Simulation summary

When a (11-20) thin film of BaAuSn (about 12 Å thick, with Pb for the outermost Sn) is calculated with DFT-HSE06, the theoretical band-gap energy is 0.00 eV.

We ran PBEsol+DMFT on NbPt2 in I4/mmm and found that its theoretical band-gap energy is 0.00 eV.